Simulation summary

Compound & Space group & Case & Method & Remark & Result \\
\hline
amorphous SiO2 with 4.1 OH per nm² & - & etch step (*O)2SiF2 + HCl(g) + NH3(g) → (*O)SiClF2 + *OH + NH3(g) (HCl breaking the Si-O back bond, with NH3 as the proton's relay; once the site has reacted with 1 HF), at the Si that starts bonded to F at 1.57, F at 1.58, O at 1.60 and O at 1.61 Å, whose 1.61 Å bond breaks, 1.45 nm² cell & rev-vdW-DF2//r²SCAN+rVV10 & r2SCAN+rVV10 missed its lab check on barriers; a higher saddle may lie on the way; one patch of a glass that a learned potential made; one site of one small amorphous model; the saddle covers only a later part of the step; the surface is metastable, as it has a lower form & saddle-point energy relative to the separated-reactant asymptote -0.68 eV \\
aqueous-phase Si–Cl bond breaking by F⁻ attack on a Si(SiH$_{3}$)$_{3}$–Cl cluster representing silicon after halogen etching & - & 6 additional explicit water molecules, 1 M etchant, associative mechanism & LC-ωPBE-D3(BJ)/SMD//B3LYP-D4 & this method missed its lab check; the change with temperature is unreliable; rough, as its top isn't a saddle & log10 k (Eyring, per bond, k in s⁻¹, 80 °C, 1 M etchant) 7.6 \\
shorted capacitor of wurtzite Al0.67Sc0.33N (0001) on Pt(111) and under Zr-ended ZrN(111) & - & 8 cation planes thick, ordered alloy with zigzag chains of the rarer cation, fcc Pt and rock-salt ZrN strained to fit the film, abrupt single-domain model, polarized away from the top interface, at the interface that the polarization points toward & r²SCAN+rVV10 & not checked against measurements & height of the first electrode layer above the film's outermost cations 2.41 Å; first-layer buckling of the electrode 0.09 Å; net Bader charge on the half of the electrode adjacent to the interface -5.39 e/nm²; average net charge on the film's outermost nitrogen atoms from Bader analysis -2.19 e; largest outward offset of the film's N from its terminal cation layer -0.49 Å \\
a-In-Zn-O (cation ratio In:Zn = 5:1) & - & O atom (bonded to 2 In and 2 Zn; 2.67 Å from the defect) at interstitial H (charge -1; as H on metal; nearest metals In at 1.9 Å, In at 1.9 Å, In at 3.1 Å, In at 3.3 Å and Zn at 3.4 Å) & HSE06 on r²SCAN geometries & such values missed their lab check; a learned potential made the glass; usually not the lowest form at this charge & oxygen-17 quadrupolar coupling C_Q -2.55 MHz \\
bare (100)-oriented copper surface & - & O atom (in CO; bonded to C) of reacted W(CO)6 (split into C5O5W (on Cu) and CO (on Cu)), adsorbate coverage of 0.99 per nm² & r²SCAN+rVV10 & other products may be lower & bond distance R(O–C) 1.19 Å; height above the topmost non-hydrogen atom of the adsorbate-free surface 2.4 Å \\
wet-etch step in which aqueous OH⁻ breaks the In-N bond of the InN cluster model In(NH$_{2}$)$_{2}$(NH$_{3}$)-NHIn(NH$_{2}$)$_{2}$(NH$_{3}$) & - & 3 extra explicit H2O, [etchant] = 1 M, hydrolysis pathway & ωB97M-V/SMD//B3LYP-D4 & this method missed its lab check; the change with temperature is unreliable; the metal has fewer neighbors than in many solids, so may react far more easily than its film; the metal may hold too few waters; ωB97M-V's barriers on metals are below measured ones; forms with a further bridge, which can be much lower, were left out & ΔG‡ at 80 °C (maximum rise in G from the reactants or any prior minimum) 45.7 kJ mol⁻¹; log10 k (Eyring, per bond, k in s⁻¹, 80 °C, 1 M etchant) 6.1 \\
Re & P6$_{3}$/mmc, no. 194 & free-standing (0001) slab, 1.78 nm thick,, 8-layer slab at 300 K, current in the [11$\bar{2}$0] direction & PBEsol on rescaled r²SCAN geometries & not checked against measurements & conductance per unit width in the ballistic limit (Fermi energy shifted by -0.2 eV) 31.5 G₀/nm; conductance per unit width in the ballistic limit (Fermi energy shifted by -0.1 eV) 27.7 G₀/nm; conductance per unit width in the ballistic limit (Fermi energy shifted by +0.1 eV) 23.1 G₀/nm; conductance per unit width in the ballistic limit (Fermi energy shifted by +0.2 eV) 23.8 G₀/nm \\
a-In-Zn-O (cation ratio In:Zn = 2:1) & - & In atom (bonded to 5 O; 3.67 Å from the defect) at an O vacancy holding one H (charge +1; as H on metal; the missing O was bonded to 2 In and 2 Zn; nearest metals Zn at 1.8 Å, Zn at 2.0 Å, In at 2.1 Å, In at 3.0 Å and In at 3.7 Å) & r²SCAN & not checked against measurements; a learned potential made the glass; includes a lasting rearrangement of the glass; without the cell's charged background, about 0.2 eV higher per unit of positive charge; with the core hole its sign may differ & initial-state contribution to the In 1s binding energy shift from the average over In atoms in the defect-free film -0.12 eV; defect-induced initial-state shift in the In 1s binding energy of the same atom -0.03 eV \\
a-Si$_{3}$N$_{4}$ surface (4.3 NH$_{2}$ nm⁻², 4.3 NH nm⁻²) & - & band of the rock of CH3 bonded to N (the 2nd highest in wavenumber of 4 such; one mode per cell) at the reacting site after the step N-H* + Hf(NMe2)4 → N-Hf(NMe2)3* + HNMe2, supercell cross-section 1.2 nm² & PBEsol & such values missed their lab check in r2SCAN+rVV10; one small patch, and a learned potential made the glass; the product may have lower forms & harmonic frequency 1171 cm^-1 \\
H$_{2}$O on CH$_{2}$CHCH$_{2}$/Rh(211) at a precoverage of 2.8 CH$_{2}$CHCH$_{2}$/nm² & - & cell cross-section 1.07 nm^2 & rev-vdW-DF2 & - & shortest O–Rh bond length between adsorbate and surface 2.33 Å; d_O–H of the adsorbed species 0.99 Å \\
hydrolysis of the Si-H bond of Si(GeH$_{3}$)$_{3}$-H (a cluster model of SiGe) by water assisted by H$_{3}$PO$_{4}$ in aqueous solution & - & extra explicit H2O: 3, etchant: 1 mol/L, pathway: direct, no adduct & ωB97M-V/SMD//B3LYP-D4 & this method missed its lab check & ΔG‡ component at 25 °C from the electronic energy in vacuum 95.4 kJ mol⁻¹; solvation part of ΔG$_{act}$ (continuum model, T = 25 °C) -2.0 kJ mol⁻¹; zero-point correction to the Gibbs free energy barrier at 25 °C -5.2 kJ mol⁻¹; thermal enthalpy correction to ΔG‡ (excluding ZPE) at 25 °C -0.6 kJ mol⁻¹; contribution of the entropy of activation to ΔG‡ at 25 °C (−TΔS‡) 59.9 kJ mol⁻¹ \\
N1 Ti2 & P4$_{2}$/mnm, no. 136 & Nb diffusion by exchange with a vacancy, Ti-site species + V_Ti pair, chemical-potential range cut off by elemental precipitation or spontaneous vacancies, stability against other compounds not imposed & optB86b-vdW on r²SCAN geometries & the same calculation in r2SCAN missed its lab check; diffusion in real samples may be far faster & activation energy of diffusion with equilibrium vacancies, Ti-rich 6.50 eV; activation energy of diffusion with equilibrium vacancies, N-rich 4.33 eV \\
non-crystalline In–Ga–Zn oxide with [In]:[Ga]:[Zn] = 2:3:1 & - & O atom (bonded to 1 In and 2 Ga; 2.68 Å from the defect) at an O vacancy (charge +2; the missing O was bonded to 2 In and 1 Ga; nearest metals In at 2.1 Å, In at 2.4 Å, Ga at 2.8 Å, Ga at 3.1 Å and Zn at 3.3 Å) & r²SCAN & such values missed their lab check; a learned potential made the glass; includes a lasting rearrangement of the glass & oxygen-17 quadrupolar coupling C_Q 6.54 MHz; quadrupole asymmetry parameter η 0.12 \\
O_i in a-InGaZnO$_{4}$ (quench rate 270 K/ps) & - & at a site where it rests at charge 0 as a peroxide ion, with O bonded to Zn at 2.01 Å, Zn at 2.05 Å, In at 2.34 Å, and O bonded to Zn at 2.06 Å, Ga at 2.14 Å, Fermi level at the conduction band minimum, against ½O2 & DD-PBE0 & a learned potential made the glass; not checked against measurements, and a related check on crystals missed; one site in one model & formation energy of the defect in the -2 charge state -2.02 eV \\
the gas-phase insertion ZrF4 + SiF2 → Zr(SiF3)F3 & - & - & PBE0-D3(BJ) on a saddle from the learned potential OrbMol-v2 & not checked against measurements; DFT didn't confirm this saddle & electronic energy of the transition state for step 2 of 2 on the singlet pathway relative to the separated reactants -59.7 kJ mol⁻¹ \\
W & Pm$\bar{3}$n, no. 223 & $\mathrm{Ga_{W}}$, lowest-energy inequivalent site & PBEsol on r²SCAN geometries & not checked against measurements & solution energy of Ga relative to bulk Ga 0.49 eV \\
α-Al$_{2}$O$_{3}$ & R$\bar{3}$c, no. 167 & $\mathrm{Os_{Al}}$, charge +3, spin 1, about C1 symmetry, nucleus: O with 1 Os at 1.90 Å and 3 Al at 1.91 to 2.10 Å, 1.9 Å from the atom with the most spin & r²SCAN on HSE06 geometries & - & ¹⁷O C$_{Q}$ -3.57 MHz; ∫(ρ↑ − ρ↓) dV over the atom's Voronoi cell 0.189 electrons \\
2H-AlN & - & $\mathrm{Ga_{Al}}$-$\mathrm{V_{Al}}$ pair, spin state with total moment 1 μB for defect charge -2 and 0 μB for defect charge -3, metastable form of the defect at charge -2 & HISS & from an extrapolated curve; such barriers missed their lab check, and real ones can be far lower & classical hole trapping barrier from configuration-coordinate potential energy curves, defect charge -3 before capture 2.12 eV \\
non-crystalline In–Ga–Zn oxide with [In]:[Ga]:[Zn] = 2:1:3 & - & O atom (neighbours In at 2.08 Å (which has 5 O), In at 2.09 Å (4 O), In at 2.18 Å (6 O); 2.61 Å from the defect) at an O vacancy (charge 0; the missing O was bonded to 3 In and 1 Zn; nearest metals In at 1.7 Å, Zn at 1.9 Å, In at 2.5 Å, In at 2.6 Å and In at 3.2 Å), 1 eV broadening, energies calibrated against the measured ZnO peak & LAK with a full core hole on r²SCAN geometries & not checked against measurements; a learned potential made the glass; includes a lasting rearrangement of the glass & O K-edge absorption intensity at the top of peak 1 of 3 (as a cross section) 0.78 Mb; oxygen K-edge photoabsorption cross section at peak 2 of 3 0.60 Mb; O K-edge absorption cross section at the 3rd of 3 peaks 0.60 Mb \\
CH$_{3}$OH* → CH$_{3}$* + OH* on the Mo(110) surface with 2.3 (Cp) nm⁻² preadsorbed & - & cell cross-section 1.75 nm^2 & harmonic transition-state theory on rev-vdW-DF2 & this method missed its lab check on clean surfaces' barriers; any barrier to entering the layer is left out & base-10 logarithm of the reaction probability per incident gas molecule at 300 °C, if not blocked by the layer -4.2 \\
Ir & Fm$\bar{3}$m, no. 225 & step running along the [001] direction on the (110) facet, no reconstruction, monolayer-high & r²SCAN+rVV10 on rescaled PBEsol geometries & not checked against measurements; not converged with the slab's thickness or the k-mesh; not resolved from the numerical error & inverse-square step repulsion constant A (A/w² contribution to the step energy per length at separation w) 400 meV Å \\
uncovered monoclinic ZrO$_{2}$ (001) & - & etch step SOCl2(g) → Cl (on 2 Zr) + SOCl (on 1 O and 2 Zr), with the surface's Zr-O parted (SOCl2 breaking its S-Cl bond), 1.07 nm^2 surface supercell & r²SCAN+rVV10 & the surface is metastable, as it has a lower form & ZPE correction to the adsorption energy before reaction 0.04 eV; difference in zero-point vibrational energy between the product and the separated reactants 0.07 eV \\
Os & P6$_{3}$/mmc, no. 194 & N interstitial migration & PBEsol on rescaled r²SCAN geometries & the same calculation in r2SCAN missed its lab check on diffusivities; reaching this path from the most stable site may cost more & E$_{m}$ (3D diffusion, without ZPE) 1.62 eV; activation energy for three-dimensional migration including r2SCAN zero-point energy 1.57 eV \\
hydroxylated bixbyite In2O3(111), with 3.4 bridging OH per nm² & - & In atom (in C2H6InO3; bonded to 2 C, and to 2 O of the surface) of the adsorbed product of the step O-InMe2* + O3 → O-InMe(CH2-OOOH)* (earlier: InMe3 binds at O-H and loses Me as CH4), coverage 0.56 per nm² & HSE06 ΔSCF on r²SCAN+rVV10 geometries & not checked against measurements; the product may have lower forms & In 3d5/2 core-level shift vs. In bonded to 3 C in gas-phase TMIn -1.24 eV \\
hexagonal GaN & - & $\mathrm{F_{N}}$-$\mathrm{Li_{Ga}}$ pair, charge +1, spin 1/2, about Cs symmetry, nucleus: Ga with 4 N at 1.94 to 1.95 Å, 4.39 Å from the atom with the most spin, mean of 2 alike & r²SCAN on HSE06 geometries & the isotropic part lacks core polarization; in a test radical the isotropic part was over 25% off the all-electron value & A$_{iso}$(⁶⁹Ga) -11.9 MHz; ⁶⁹Ga anisotropic hyperfine parameter b (A∥ = a + 2b) 0.99 MHz \\
CH$_{2}$CH(ads) → C$_{2}$H$_{2}$(ads) + H(ads) on HfSi(210) (Si termination, b < c < a setting) & - & - & rev-vdW-DF2 & - & length of the breaking C-H bond in the transition state 1.66 Å; magnitude of the TS imaginary frequency with the slab atoms held fixed 1020 cm^-1; net Bader charge on the adsorbate in the activated complex -1.93 e; ZPE difference between transition state and initial state -0.16 eV \\
O_i point defect near the SiO$_{2}$-on-Si$_{3}$N$_{4}$ interface & - & depth of 1.5 Å in amorphous Si$_{3}$N$_{4}$ from interface 2, 3 Si neighbor(s) in charge state +2, 2 Si neighbor(s) in charge state -2 & HSE06 & one site in one model; the defect moves or rebonds away from this site; this method missed its lab check & isotropic HFCC (14N) of the atom with the largest spin population, charge state +1 38.9 MHz \\
O monovacancy near the interface of ZnO(11$\bar{2}$0) capped with amorphous Al$_{2}$O$_{3}$ & - & in a-Al$_{2}$O$_{3}$, 4.2 Å from interface 1, site bonded to 3 Al, E$_{F}$ at the ZnO VBM, referenced to molecular O$_{2}$ & HSE06 & one site in one model; a lower structure may be missing; not checked against measurements & formation energy, charge state +2 -2.20 eV \\
Ruddlesden-Popper Sr$_{4}$Ti$_{3}$O$_{10}$ with 4 Sr replaced by Pb per 2 formula units & - & lowest-energy configuration found, zero stress, SG P1, ideal RP axes a ≤ b, single-domain, 0 K, strain held fixed & LDA & the same calculation in r2SCAN+rVV10 missed its lab check; the cell is polar, so this may be a frozen ferroelectric's response & dielectric constant along a between fields of ±1 MV/cm 117; induced polarization P$_{ind}$ (1 MV/cm, E ∥ a, stiffer sense) 10.15 μC/cm2; energy-storage density W at E = 1 MV/cm (E ∥ a, stiffer sense) 4.68 J/cm³; polarization change ΔP along a under 1 MV/cm applied in the dielectrically softer sense 10.37 μC/cm2; W$_{st}$ (1 MV/cm, E ∥ a, softer sense) 4.80 J/cm³ \\
bilayer of α-In2Se3-type Ga2Te3 (fourfold side down) midway between AbBcA BcCaB and AbBcA CaAbC stacking & - & anion positions in capital letters, lowest atomic plane first & rev-vdW-DF2 & not checked against measurements; rough, as the gap is nearly or fully closed; a layer's own planes slip at some shifts, so it may keep its form only by symmetry & electrostatic potential offset between vacuum plateaus (top minus bottom) -819.6 mV \\
chlorinated m-HfO$_{2}$($\bar{1}$11) with 9.2 Cl/nm² & - & ligand transfer Cl* + HI → I* + HCl, which hands I to a top Hf atom (originally bonded to 4 O and 3 Cl), 1.31 nm^2 surface supercell & RPBE//r²SCAN+rVV10 & not checked against measurements; includes the strain of a crowded layer & adsorption energy of the unreacted molecule (negative = exothermic) 0.08 eV; energy of reaction from isolated reactants to desorbed products, with the surface in its most stable structure found 0.37 eV \\
surface reaction NH$_{2}$N_ads → NH$_{2}$_ads + N_ads on single-crystal Pt(111) & - & - & r²SCAN+rVV10//rev-vdW-DF2 & the same calculation in rev-vdW-DF2 missed its lab check & barrier height from the adsorbed reactant to the transition state 1.13 eV \\